First-principles data

formula  symmetry  case  theory  remark  result
SnSiBi2Te6  P31m  -  LDA  doubtful: it includes the strain energy of another functional's geometry  heat of formation -0.1 eV atom⁻¹
Cs2RbTcO4  I-42m, #121  -  PBEsol  doubtful  directional harmonic mean hole mass ⟨1/mh*⟩⁻¹ 4.856 m_0
PdNi2InSb (11-20)  P3m1, #156  slab thickness = 6.3 Å  HSE06  doubtful: it includes the strain energy of another functional's geometry  surface energy σ 1.1 J/m^2
AgGaSeSO8  Cm, #8  -  PBEsol  -  mean high-frequency relative permittivity 3.432; zero-frequency electronic refractive index (directional average) 1.853
Mn2Fe5Co (100)  I4mm, #107  slab thickness = 7.9 Å  PBEsol  -  mean nearest-neighbor separation 2.376 Å; distance between the top and bottom atomic planes of the slab 5.944 Å; smallest interatomic separation 2.337 Å
CV2  -  (110) film, about 7 Å thick  r2SCAN  -  density of states within about 0.2 eV of the Fermi energy 0.811 states/eV per atom
SrPd4Ag  F-43m, #216  -  SCAN  -  density of states within about 0.4 eV of the Fermi energy 0.582 states/eV per atom
Ba2SiSe2S2  P21/m, #11  -  PBEsol  -  heat of formation -1.6 eV atom⁻¹
La2AsTe  R-3m, #166  point defect Pb_As, dopant: Pb, 25%  HSE06  -  density of states within about 0.4 eV of the Fermi energy 0.322 states/eV per atom
silica  Im-3m, #229  point defect Ag_Si, on 1 of 8 sublattice sites  r2SCAN  -  net magnetic moment of the simulation cell (spin only) 1 μ_B; largest local magnetic moment (spin contribution) 0.372 μ_B
Pb2CdSeTe2 (010)  Imm2, #44  slab thickness = 12.4 Å  r²SCAN+SOC  doubtful: it includes the strain energy of another functional's geometry  surface energy σ 0.1 J/m^2
Sr8AuAs5  I-4, #82  neutral point defect V_As (site 2 of 2), pure-element reservoirs, 28-atom supercell  r²SCAN+rVV10  doubtful: it includes the strain energy of another functional's geometry  defect formation energy 3.5 eV